{"formula": "SrCa3Pt2Pd", "sg": "R-3m", "case": "R-3m order with 50% unlike pairs", "xc": "PET-OMat-S (machine-learned potential)", "average volume per atom [Å³/atom]": 25.6}